Cd2SSe [P63mc] by PBE → lowest optical-branch frequency at the BZ center (negative for an imaginary mode) 25.97 cm^-1
Ag2CuSn [P3m1, no. 156] by PET-OMat-S (machine-learned potential) → lowest optical-branch frequency at the BZ center (negative for an imaginary mode) 44.79 cm^-1
HfSeTe [P2/m, no. 10], uniaxial strain ∥ [100]: -1.2% by PBE+D3(BJ) → lowest optical-branch frequency at the BZ center (negative for an imaginary mode) 33.93 cm^-1
SnSeTe, two-dimensional structure by PBEsol → lowest optical-branch frequency at the BZ center (negative for an imaginary mode) 21.50 cm^-1